Calculated properties

crystal & system & functional & remark & trap depth Ec − Et (−/+) [eV] \\
\hline
chlorine-on-oxygen substitutional defect in InGaZnO4 (amorphous) & site: O, original neighbors: In 2.06 Å, Zn 2.16 Å, In 2.21 Å, In 2.24 Å & HSE06 & a learned potential made the glass; not checked against measurements; one site in one model; the ion has left its site, so it's more like an interstitial near a neutral vacancy; includes a lasting rearrangement of the glass & -0.40 \\